Calculated properties

| compound | space group | theory | result |
|---|---|---|---|
| Mg₂RuH₄ | Cmcm, No. 63 | r²SCAN | electron DOS mass m_de 1.4 m₀; effective conduction band density of states (300 K) 4.1e+19 cm^-3; energy separation to the next conduction band 0.00 eV; hole effective mass m_h* 0.53 m₀; hole DOS effective mass 0.62 m₀; VB effective density of states at 300 K 1.2e+19 cm^-3 |
| CsAg₂TcCl₈ | P1̄, No. 2 | r2SCAN+rVV10 | Tc–Cl nearest-neighbor distance 2.35 Å; Ag–Cl nearest-neighbor distance 2.44 Å; Cs–Cl nearest-neighbor distance 3.50 Å |
| FrScPuSe₅ | Cmcm, No. 63 | r2SCAN+rVV10 | largest sphere-integrated spin magnetic moment 4.19 μ_B |
| Sr₂Cu₄AgSb₃ | P4̄m2, No. 115 | r²SCAN | average volume per atom 21.6 Å³/atom |
| Sc₃SiSe₂ | Immm, No. 71 | r²SCAN | elastic constant C44 47.6 GPa; elastic constant C55 75.5 GPa; elastic constant C66 46.5 GPa |
| Rb₂NpW₃O₁₂ | R3̄m, No. 166 | r2SCAN+U | avg. Bader vol. (Rb) 30.6 Å3; avg. Bader vol. (Np) 16.4 Å3; avg. Bader vol. (W) 8.5 Å3; avg. Bader vol. (O) 15.7 Å3 |
| Ti₅Sn₂As₂ | Cmce, No. 64 | r²SCAN | ε_2 at 3 eV excluding the intraband (Drude) term 14; ε_2 at 5 eV excluding the intraband (Drude) term 11 |
| Sr₅CrN₅ | C2/m, No. 12 | r²SCAN | average Bader charge of Sr 1.39 e; average Bader charge of Cr 1.72 e; average Bader charge of N -1.65 e |
| Y₄ScS₇ | Cm, No. 8 | r²SCAN | volume-normalized absorption cross section of a small nanosphere in water (400–700 nm) 2.0 μm²/μm³; volume-normalized absorption cross section of a small nanosphere in water (700–1350 nm) 9.3 μm²/μm³ |
| K3Na3CrBr8 | C2/m | r2SCAN+U+rVV10 shifted to the HSE06 gap | E_onset (direct absorption, α = 1/μm) 3.00 eV; calculated blueshift of the absorption onset from the bandgap 0.08 eV; E_onset (direct absorption, α = 10/μm) 6.48 eV; coefficient of direct absorption for 589 nm light 0.00 per μm; limiting efficiency of a 0.5-micrometre-thick solar cell based on the direct absorption spectrum 1.6 % |
| Cr₄Pt₁₅Cu | P4/mmm, No. 123 | r²SCAN | density of states at the Fermi level 1.19 per eV per atom |
| Y₇FeI₁₂ | R3̄, No. 148 | r2SCAN+rVV10 | Y–Fe nearest-neighbor distance 2.61 Å; Y–I nearest-neighbor distance 3.03 Å |
| LiNiIrO₄ | Imma, No. 74 | r2SCAN+U | electron mass parallel to the c-axis 0.23 m₀; m_e*[100] 1.8 m₀; conduction-band effective mass along b 9.1 m₀ |
| Zr₃Ni₄Ge₂ | P6̄2m, No. 189 | r²SCAN | d_NN(Ni–Ni) 2.45 Å; Zr–Ni nearest-neighbor distance 2.48 Å; Ni–Ge nearest-neighbor distance 2.50 Å |
| Pd₁₄ZnAl | P4/mmm, No. 123 | r²SCAN | net magnetic moment μ 0.00 μB per atom |
| LiCoPaO₄ | Imma, No. 74 | r2SCAN+U | energy separation to the next valence band of the same spin 0.00 eV |
| Sc₂NiPdGa₄ | Amm2, No. 38 | r²SCAN | spectral extent of optical hyperbolicity 0.00 eV; ⟨ε_2^inter⟩ (800–2500 nm) 28 |
| Rb₃Cd₂Cl₄F₃ | Imm2, No. 44 | r2SCAN+rVV10 | c-axis hole mass m_h,c 0.59 m₀; m*_h,a 12 m₀; effective mass of holes in the b direction 40 m₀ |
| Ti₄SnN₂Se | P6̄m2, No. 187 | r²SCAN | average Bader charge of Ti 1.49 e; average Bader charge of Sn -0.91 e; average Bader charge of N -1.94 e; average Bader charge of Se -1.18 e |
| Ti₂FeNi | P4/mmm, No. 123 | r²SCAN | saturation magnetization 0.077 T; spin polarization of the density of states at the Fermi level -9 % |
| CuZnCl3 | C2/m | r2SCAN+rVV10 shifted to the HSE06 gap | E_onset (direct absorption, α = 1/μm) 3.62 eV; calculated blueshift of the absorption onset from the bandgap 0.32 eV; E_onset (direct absorption, α = 10/μm) 5.43 eV; coefficient of direct absorption for 589 nm light 0.00 per μm; limiting efficiency of a 0.5-micrometre-thick solar cell based on the direct absorption spectrum 0.9 % |
| Sc₆AuGa₅ | Cmmm, No. 65 | r²SCAN | ε_2 at 3 eV excluding the intraband (Drude) term 15; ε_2 at 5 eV excluding the intraband (Drude) term 8.9 |
| InCrSeF2 | P4/mmm | r²SCAN | main component V_zz of the EFG tensor at In 24.5 ×10²¹ V/m²; (V_xx − V_yy)/V_zz at the In site 0.00; abs(C_Q) for In 458 MHz; In NQR frequency ν_NQR (highest line) 76.4 MHz; main component V_zz of the EFG tensor at Cr -3.77 ×10²¹ V/m²; (V_xx − V_yy)/V_zz at the Cr site 0.00 |
| LiYNiGe | F4̄3m, No. 216 | r2SCAN + spin-orbit coupling | valence-band spin-splitting energy 14 meV; conduction band spin-splitting energy 0.00 meV |